Computed values

CCSD(T)//ωB97X-D3(BJ) run on gas-phase electron-impact dissociative ionization e + SiH2(AsH3) → SiH(AsH3)⁺ + H + 2e (remark: not checked against measurements) finished: Eth (thermochemical, 0 K) = 10.04 eV
r2SCAN-D4//ωB97X-D3(BJ) run on the gas-phase dissociative electron attachment e⁻ + SiPhF2 → SiPhF⁻ + F (remark: not checked against measurements) finished: Eth (thermochemical, 0 K) = 4.21 eV
r2SCAN-D4//ωB97X-D3(BJ) run on gas-phase ion-pair formation e⁻ + GeMe3(SiCl3) → GeMe2(SiCl3)⁺ + CH3⁻ + e⁻ (remark: not checked against measurements) finished: Eth (thermochemical, 0 K) = 10.13 eV
PBE0-D3(BJ)//ωB97X-D3(BJ) run on gas-phase ion-pair formation e⁻ + nPrSH → CH3CH2CH2S⁺ (rearranged) + H⁻ + e⁻, parent molecule: 1-propanethiol (remark: not checked against measurements) finished: Eth (thermochemical, 0 K) = 9.85 eV
B2GP-PLYP-D3(BJ)//ωB97X-D3(BJ) run on gas-phase dissociative electron attachment e⁻ + Zr(NH2)2(NMe2)2 → Zr(NH2)2(NMe2)⁻ + NMe2 (remark: not checked against measurements) finished: Eth (thermochemical, 0 K) = 3.62 eV
ωB97M-V//ωB97X-D3(BJ) run on Cl⁻ + Ge(NH2)⁺ ion-pair channel of gas-phase GeCl(NH2) under electron impact (remark: not checked against measurements) finished: Eth (thermochemical, 0 K) = 7.37 eV
CCSD(T)//ωB97X-D3(BJ) run on the gas-phase dissociative electron attachment e⁻ + CO(OH)2 → HOCO2⁻ + H, parent molecule: carbonic acid (remark: not checked against measurements) finished: Eth (thermochemical, 0 K) = 1.01 eV
B2GP-PLYP-D3(BJ)//ωB97X-D3(BJ) run on gas-phase dissociative electron attachment e⁻ + AlMe2(OEt) → AlMe(OEt)⁻ + CH3 (remark: not checked against measurements) finished: Eth (thermochemical, 0 K) = 2.42 eV
CCSD(T)//ωB97X-D3(BJ) run on gas-phase electron-impact dissociative ionization e + IrOCl → IrCl⁺ + O + 2e (remark: not checked against measurements; a large triples correction; spin-contaminated) finished: Eth (thermochemical, 0 K) = 14.53 eV
PBE0-D3(BJ)//ωB97X-D3(BJ) run on dissociative (e,2e) reaction of gas-phase InCl3(CO) leading to neutral InCl2(CO) and the Cl⁺ ion (remark: not checked against measurements) finished: Eth (thermochemical, 0 K) = 16.72 eV
r2SCAN-D4//ωB97X-D3(BJ) run on gas-phase dissociative ionization e⁻ + Ru(acac)2(CO) → Ru(acac)(CO) + acac⁺ (rearranged) + 2 e⁻, acac: acetylacetonato (remark: not checked against measurements) finished: Eth (thermochemical, 0 K) = 12.29 eV
r2SCAN-D4//ωB97X-D3(BJ) run on the gas-phase ion-pair formation e⁻ + MoClBr → MoBr⁺ + Cl⁻ + e⁻ (remark: not checked against measurements) finished: Eth (thermochemical, 0 K) = 8.61 eV
PBE0-D3(BJ)//ωB97X-D3(BJ) run on gas-phase dissociative ionization e⁻ + Ta(NtBu)(NMe2)2 → Ta(NMe2)2 + NtBu⁺ (rearranged) + 2 e⁻ (remark: not checked against measurements) finished: Eth (thermochemical, 0 K) = 11.82 eV
ωB97M-V//ωB97X-D3(BJ) run on Cl⁻ + WCl3⁺ ion-pair channel of gas-phase WCl4 under electron impact (remark: not checked against measurements; a ground state's spin is unsure) finished: Eth (thermochemical, 0 K) = 8.52 eV
PBE0-D3(BJ)//ωB97X-D3(BJ) run on the gas-phase dissociative ionization e⁻ + SnEt3 → SnEt2⁺ + C2H5 + 2 e⁻ (remark: not checked against measurements) finished: Eth (thermochemical, 0 K) = 8.77 eV
r2SCAN-D4//ωB97X-D3(BJ) run on the gas-phase dissociative electron attachment e⁻ + HfCpCl3 → HfCl3 + Cp⁻ (remark: not checked against measurements) finished: Eth (thermochemical, 0 K) = 2.62 eV
ωB97M-V//ωB97X-D3(BJ) run on gas-phase dissociative ionization e⁻ + W(CO)4(CNMe) → W(CO)4 + CNMe⁺ + 2 e⁻, CNMe: methyl isocyanide (remark: not checked against measurements) finished: Eth (thermochemical, 0 K) = 13.49 eV
r2SCAN-D4//ωB97X-D3(BJ) run on gas-phase ion-pair formation e⁻ + BMe2(NEt2) → BMe2⁻ + NEt2⁺ (rearranged) + e⁻ (remark: not checked against measurements) finished: Eth (thermochemical, 0 K) = 10.26 eV
CCSD(T)//ωB97X-D3(BJ) run on gas-phase dissociative electron attachment e⁻ + S(OH)(OiPr) → S(OiPr)⁻ + OH (remark: not checked against measurements) finished: Eth (thermochemical, 0 K) = 1.41 eV
ωB97M-V//ωB97X-D3(BJ) run on gas-phase ion-pair formation e⁻ + CuCp(SMe2) → Cu(SMe2)⁺ + Cp⁻ + e⁻ (remark: not checked against measurements) finished: Eth (thermochemical, 0 K) = 7.17 eV
PBE0-D3(BJ)//ωB97X-D3(BJ) run on gas-phase electron-impact dissociative ionization e + CClI2 → CI2⁺ + Cl + 2e (remark: not checked against measurements) finished: Eth (thermochemical, 0 K) = 11.31 eV
CCSD(T)//ωB97X-D3(BJ) run on gas-phase dissociative ionization e⁻ + iBu → CH3CH(CH)CH3 + H⁺ + 2 e⁻, parent molecule: isobutyl radical (remark: not checked against measurements) finished: Eth (thermochemical, 0 K) = 18.19 eV
CCSD(T)//ωB97X-D3(BJ) run on CH2F⁻ formation from CH2FCHF2 by gas-phase DEA with loss of neutral CHF2, parent molecule: 1,1,2-trifluoroethane (remark: not checked against measurements) finished: Eth (thermochemical, 0 K) = 3.82 eV
r2SCAN-D4//ωB97X-D3(BJ) run on gas-phase dissociative electron attachment e⁻ + OSiMe3 → Si(O)Me2 + CH3⁻, parent molecule: trimethylsiloxyl radical (remark: not checked against measurements) finished: Eth (thermochemical, 0 K) = 1.19 eV